Computed values

| compound | space group | theory | real part of the dielectric function at 633 nm | imaginary part of the dielectric function at 633 nm |
|---|---|---|---|---|
| orthorhombic Ba2Pd5Si4 | Fmmm | r2SCAN | -2.3 | 7.7 |
| Sc3Ni7B2 | R-3m | r2SCAN | -4.1 | 24 |
| TaNi2B4 | Immm | r2SCAN | 3.5 | 22 |
| trigonal Au6GaLa2 | P-3m1 | r2SCAN | -9.6 | 19 |
| orthorhombic InTe3 | Cmcm | r2SCAN+rVV10 | -8.5 | 22 |
| rhombohedral BaGeIrSr | R3m | r2SCAN+rVV10 | 0.12 | 9.0 |
| Zr2NbFe5B2 | P4/mbm | r2SCAN | 18 | 33 |
| tetragonal AlNi7P2 | I4/mmm | r2SCAN | -7.3 | 19 |
| tetragonal Au2CaGaZn | I-4m2 | r2SCAN | -19 | 16 |
| orthorhombic Ga4RhRu3 | Pmmm | r2SCAN | 3.7 | 8.3 |
| orthorhombic Hf3NRu | Cmcm | r2SCAN | 3.3 | 19 |
| Ta2WMo3 | Cmmm | r2SCAN | -2.8 | 20 |
| FeNiIr2 | I4/mmm | r2SCAN | -18 | 41 |
| triclinic In6Mg2Sn | P-1 | r2SCAN | -34 | 22 |
| full-Heusler Fe2GeV | - | r2SCAN | 12 | 26 |
| CoNi2AgN | P4/mmm | r2SCAN | -0.28 | 15 |
| hexagonal Co3SiTa2 | P6_3/mmc | r2SCAN | 4.1 | 21 |
| tetragonal AsLiOPa | P4/nmm | r2SCAN | 8.9 | 4.8 |
| orthorhombic La3Pd3Zn8 | Immm | r2SCAN | -5.4 | 17 |
| hexagonal B2CaLaPt8 | P6/mmm | r2SCAN | -3.6 | 25 |
| orthorhombic PPt3Sr | Cmcm | r2SCAN | 6.2 | 20 |
| tetragonal Fe8Mn | I4/mmm | r2SCAN | -2.9 | 27 |
| tetragonal AuPt9Zr2 | P4/mmm | r2SCAN | 5.2 | 39 |
| cubic FeIrTaZn | F-43m | r2SCAN | 8.1 | 17 |
| hexagonal AuYZn4 | P-6m2 | r2SCAN | -3.1 | 17 |
| hexagonal BiCuMg14 | P-6m2 | r2SCAN | -31 | 18 |
| tetragonal La2MgNi2 | P4/mbm | r2SCAN | -5.2 | 18 |
| orthorhombic Ge2MoPt2Si | Pmc2_1 | r2SCAN | 11 | 19 |
| TiCo4Ga | F-43m | r2SCAN | -4.1 | 28 |
| rhombohedral IrMg4Zn2 | R-3m | r2SCAN | -8.3 | 29 |
| tetragonal Au4Ba5Zn | P4/mmm | r2SCAN | -3.0 | 6.3 |
| tetragonal InSc2Zn | P4/mmm | r2SCAN | -0.72 | 23 |